Simulation summary

According to r²SCAN+rVV10, AlN (0001) slab carrying 0.75 F per top Al plus 4.0 adsorbed HF per nm² (in-plane supercell area: 1.00 nm2) (remark: a rebuilt layer, which a real surface needn't reach; the polar slab has an unscreened field) has a valence band maximum of the slab's upper half relative to vacuum of -7.77 eV and a vacuum-referenced CBM projected on the upper half of the slab of -3.57 eV.

According to HSE06//r²SCAN+rVV10, initially bare amorphous-phase Al2O3 with 7.2 × 10¹⁴ S atoms/cm² incorporated in place of O (in-plane supercell area: 1.11 nm2) (remark: a rebuilt layer, which a real surface needn't reach; one patch of a glass that a learned potential made) has a valence band maximum of the slab's upper half relative to vacuum of -7.36 eV and a vacuum-referenced CBM projected on the upper half of the slab of -3.60 eV.

At the r²SCAN+rVV10 level, GaN(0001), with three F for every four top Ga atoms, after adsorbing 1.9 HF per nm² (1.05 nm² cell) (remark: a rebuilt layer, which a real surface needn't reach; the polar slab has an unscreened field) shows a valence band maximum of the slab's upper half relative to vacuum of -7.63 eV and a vacuum-referenced CBM projected on the upper half of the slab of -5.10 eV.

At the r²SCAN+rVV10 level, 4H-SiC(0001):H (1 ML H on the top Si layer) after substitution of 12.2 H nm⁻² by Cl (in-plane supercell area: 0.98 nm2) (remark: a rebuilt layer, which a real surface needn't reach; on the hexagonally stacked one of this polytype's two terraces; this method missed its lab check on level shifts) shows a valence band maximum of the slab's upper half relative to vacuum of -6.38 eV and a vacuum-referenced CBM projected on the upper half of the slab of -4.38 eV.

According to HSE06//r²SCAN+rVV10, diamond(111), with one H on each top C atom, after adsorbing 2.3 HF per nm² (in-plane supercell area: 0.88 nm2) (remark: a rebuilt layer, which a real surface needn't reach; r2SCAN+rVV10 missed its lab check on level shifts) has a valence band maximum of the slab's upper half relative to vacuum of -5.21 eV and a vacuum-referenced CBM projected on the upper half of the slab of -0.92 eV.

At the HSE06//r²SCAN+rVV10 level, β-Ga2O3(010), fluorinated and reconstructed, carrying terminal plus bridging F after substitution of 2.2 O per nm² by 2 F apiece (in-plane supercell area: 1.37 nm2) (remark: a rebuilt layer, which a real surface needn't reach) shows a valence band maximum of the slab's upper half relative to vacuum of -9.70 eV.

At the HSE06//r²SCAN+rVV10 level, the previously bare (111) facet of bixbyite-phase Y2O3 on which O atoms at an areal density of 3.1 nm⁻² have each been replaced with 2 Br (in-plane supercell area: 1.94 nm2) (remark: a rebuilt layer, which a real surface needn't reach) shows a valence band maximum of the slab's upper half relative to vacuum of -7.93 eV and a vacuum-referenced CBM projected on the upper half of the slab of -2.79 eV.

According to r²SCAN+rVV10, Ge(100)-(2×1), with one OH and one H on each dimer, and every OH on the same side of the row, after replacing 3.1 OH per nm² by F (1.28 nm² cell) (remark: this method missed its lab check on level shifts) has a valence band maximum of the slab's upper half relative to vacuum of -6.07 eV and a vacuum-referenced CBM projected on the upper half of the slab of -4.67 eV.